We ran SevenNet-0 (machine-learned potential) on NiAgCu5 (space group I4mm) and found that its C44 is 54.86 GPa, its VRH Poisson's ratio is 0.374, its longitudinal sound velocity v_l (polycrystalline) is 4.506 km s⁻¹, its polycrystalline shear wave velocity is 2.019 km s⁻¹ and its elastic-constant Debye temperature T_D is 291.8 K.
We ran PET-MAD-S 1.6 (machine-learned potential) on MgSc₃Ir₂ (space group P4/mmm) and found that its C44 is 54.84 GPa, its VRH Poisson's ratio is 0.309, its longitudinal sound velocity v_l (polycrystalline) is 3.837 km s⁻¹, its polycrystalline shear wave velocity is 2.018 km s⁻¹ and its elastic-constant Debye temperature T_D is 250.7 K.
When Hf₄NiGe (space group I422) is calculated with PET-OMat-S (machine-learned potential), the C44 is 48.01 GPa, the VRH Poisson's ratio is 0.361, the longitudinal sound velocity v_l (polycrystalline) is 3.660 km s⁻¹, the polycrystalline shear wave velocity is 1.709 km s⁻¹ and the elastic-constant Debye temperature T_D is 215.2 K.
When CuNi₂GeO₆ (space group R3) is calculated with PET-OMat-S (machine-learned potential), the C44 is 72.99 GPa, the VRH Poisson's ratio is 0.306, the longitudinal sound velocity v_l (polycrystalline) is 6.824 km s⁻¹, the polycrystalline shear wave velocity is 3.610 km s⁻¹ and the elastic-constant Debye temperature T_D is 560.7 K.
When WRhPt (space group I4mm) is calculated with PET-OMat-S (machine-learned potential), the C44 is 128.8 GPa, the VRH Poisson's ratio is 0.288, the longitudinal sound velocity v_l (polycrystalline) is 4.814 km s⁻¹, the polycrystalline shear wave velocity is 2.628 km s⁻¹ and the elastic-constant Debye temperature T_D is 352.3 K.
When BaSr₂Fe₂O₆ (space group I4/mmm) is calculated with PET-OMat-S (machine-learned potential) (remark: not the ground state), the C44 is 51.04 GPa, the VRH Poisson's ratio is 0.290, the longitudinal sound velocity v_l (polycrystalline) is 5.676 km s⁻¹, the polycrystalline shear wave velocity is 3.085 km s⁻¹ and the elastic-constant Debye temperature T_D is 414.2 K.
When Y₆AlTe₂ (space group P-62m) is calculated with PET-OMat-S (machine-learned potential), the C44 is 41.68 GPa, the VRH Poisson's ratio is 0.291, the longitudinal sound velocity v_l (polycrystalline) is 4.123 km s⁻¹, the polycrystalline shear wave velocity is 2.239 km s⁻¹ and the elastic-constant Debye temperature T_D is 244.7 K.
We ran PET-OMat-S (machine-learned potential) on PdNiCu₄ (space group P4/mmm) and found that its C44 is 97.78 GPa, its VRH Poisson's ratio is 0.358, its longitudinal sound velocity v_l (polycrystalline) is 4.868 km s⁻¹, its polycrystalline shear wave velocity is 2.291 km s⁻¹ and its elastic-constant Debye temperature T_D is 333.3 K.
We ran SevenNet-l3i5 (machine-learned potential) on Ba₈AgAs₅ (space group I-4) and found that its C44 is 10.25 GPa and its VRH Poisson's ratio is 0.260.
We ran SevenNet-l3i5 (machine-learned potential) on Cs₂AlHF₄ (space group P4/mmm) and found that its C44 is 12.37 GPa, its Γ-point frequency of the computational cell's topmost phonon branch is 1053 cm^-1, its excess enthalpy over a mechanical mixture of P4/mmm Cs₂AlF₅ and P4/mmm Cs₂AlH₅ is 13.28 meV atom⁻¹, its VRH Poisson's ratio is 0.249, its longitudinal sound velocity v_l (polycrystalline) is 3.370 km s⁻¹ and its polycrystalline shear wave velocity is 1.949 km s⁻¹.
When TiAuAl (space group I4mm) is calculated with EAM (force field) (remark: doubtful: it relaxed to a cell whose proportions differ from the given one's by over 8%), the C44 is 24.72 GPa, the VRH Poisson's ratio is 0.398, the longitudinal sound velocity v_l (polycrystalline) is 3.631 km s⁻¹, the polycrystalline shear wave velocity is 1.493 km s⁻¹ and the elastic-constant Debye temperature T_D is 193.2 K.
We ran DFT-LDA on BSi2P (space group I-42d) and found that its C44 is 117.4 GPa, its VRH Poisson's ratio is 0.189, its hardness (Vickers, empirical estimate) is 14.70 GPa, its longitudinal sound velocity v_l (polycrystalline) is 9.684 km s⁻¹, its polycrystalline shear wave velocity is 5.998 km s⁻¹ and its elastic-constant Debye temperature T_D is 797.9 K.
When TaNb2O6 (space group P42/mnm) is calculated with SevenNet-0 (machine-learned potential), the C44 is 58.64 GPa and the VRH Poisson's ratio is 0.351.
When Hf₃Zr₂Nb₂N₇ (space group R3m) is calculated with SevenNet-l3i5 (machine-learned potential), the C44 is 136.2 GPa and the VRH Poisson's ratio is 0.321.
We ran PET-OMat-S (machine-learned potential) on HfNi₂Si₂ (space group P4/nmm) and found that its C44 is 86.59 GPa, its VRH Poisson's ratio is 0.323, its longitudinal sound velocity v_l (polycrystalline) is 5.508 km s⁻¹, its polycrystalline shear wave velocity is 2.814 km s⁻¹ and its elastic-constant Debye temperature T_D is 393.8 K.
We ran r2SCAN meta-GGA on Rb2KTa3O9 (space group P3m1) and found that its C44 is 35.07 GPa, its Γ-point frequency of the computational cell's topmost phonon branch is 875.8 cm^-1, its VRH Poisson's ratio is 0.362, its longitudinal sound velocity v_l (polycrystalline) is 5.158 km s⁻¹, its polycrystalline shear wave velocity is 2.397 km s⁻¹ and its elastic-constant Debye temperature T_D is 341.2 K.